DFT results

| compound | space group | system | method | remark | result |
|---|---|---|---|---|---|
| Mg2Cd3S3Se2 | Imm2 | Cl substituting for S (site 2 of 3), 1 in 9 | PBEsol | - | calculated widest gap near the Fermi level 1.084 eV; calculated gap between filled and empty levels 0.000 eV |
| LuAlF6 | Fm-3m | - | mTASK | doubtful | hole mass (harmonic mean over directions) 6.610 m_e |
| CrNi7 | Fm-3m | Co substituting for Ni (next to 12 Ni), 1 in 28 | r2SCAN | - | lattice constant a 7.016 Å; mean distance from the doped site to its 12 nearest neighbours 2.476 Å; change in volume per atom 0.019 % |
| BaIrO5 | P-1 | (010) surface, 11.6 Å film | HSE12s | doubtful | calculated smallest direct gap 0.454 eV |